Computed values

| crystal | space group | case | measured | theory | remark | result |
|---|---|---|---|---|---|---|
| Pb2Cd2ZnSe5 | Cm | - | - | r²SCAN | - | orientationally averaged effective hole mass (harmonic average) 0.397 m0 |
| PtGe₇SeTe₇ | Cm, #8 | - | - | r²SCAN | doubtful: the cells may differ in a second way, such as a distortion that only some of them made, so their differences needn't come from the stated change | unit cell dimension a 13.87 Å; cell parameter along the c axis 15.01 Å; cell angle beta (conventional cell) 103.8 ° |
| Au₅Co | Cmmm, #65 | ferromagnetic (001) sheets with alternating magnetization | - | GGA-PBEsol | - | mean atomic volume 16.1 A^3/atom |
| Ca₂Ni₆Cu₃Ag | Imm2, #44 | - | - | GGA-PBEsol | - | D(E) averaged from about 0.4 eV below to about 0.4 eV above EF 0.995 states/eV per atom |
| PbSnO₂ | Pmmn, #59 | fixed BaSnO₂ cell | - | r²SCAN+rVV10 | - | mean nearest-neighbour (NN) spacing 2.105 Å; average nearest-neighbor distance at the 6-coordinate Pb site 2.596 Å |
| Cs₄TiVF₁₀ | C2/m, #12 | - | - | HSE06 | - | maximum local spin moment 1.904 Bohr magnetons |
| CaAgTeF | P4/nmm, #129 | - | - | WC | doubtful: it includes the strain energy of another functional's geometry | ΔEf -1.93 eV atom⁻¹ |
| HfS₂ | Pca2₁, #29 | - | HfS2 (P-3m1): bulk modulus = 31.9 GPa | PET-OMat-S (machine-learned potential) | - | bulk modulus B0 98 GPa |
| KCdCrBr6 | P312 | +1% biaxial strain in the (0001) plane | - | DD-PBE0 | - | maximum local spin moment 3.053 Bohr magnetons |
| Ti₂NbSiGe₅ | C2, #5 | 2 GPa | - | GGA-PBEsol | - | D(E) averaged from about 0.2 eV below to about 0.2 eV above EF 0.327 states/eV per atom |
| Mn₅Ni | Amm2, #38 | +3% strain along [010], no Poisson relaxation | - | MEAM (force field) | - | energy relative to the unstrained structure 6.638 meV atom⁻¹; uniaxial stress (+ tensile, − compressive) 5.512 GPa |
| Ba₃Sr₃Pb₂SbGe₃ | C2, #5 | - | - | GGA-PBEsol | - | mean atomic volume 33.4 A^3/atom |
| CoNiW₂P₄ | P3̄m1, #164 | 4.5 GPa | - | r²SCAN | - | mean atomic volume 13.0 A^3/atom |
| Ti₄Ru₂NiAl₉ | P4mm, #99 | - | - | PET-OMat-S (machine-learned potential) | - | mean atomic volume 15.0 A^3/atom |
| TiW₂Al₆ | C222, #21 | 6 GPa | - | HSE06 | - | D(E) averaged from about 0.2 eV below to about 0.2 eV above EF 0.486 states/eV per atom |
| wurtzite GaAs | P6₃mc, #186 | [0001]–[11̄00] shear strain: +5.4% | unstrained GaAs (zinc blende, F-43m): electron mass = 0.067 m_e (0 K) | r²SCAN+D4 | - | electron effective mass m* 0.06 m0 |